[PBEsol on r2SCAN+rVV10 geometries] free-standing (112) slab of tetragonal (P42/nmc) ZrO2 with 8 cation layers, indexed on a 3.6 × 3.6 × 5.2 Å cell, with 3 HCl taken up on each face per 37 Å² cell (remark: not checked against measurements): bulk energy difference ΔE, parent phase minus monoclinic (P21/c) phase = 78.7 meV per cation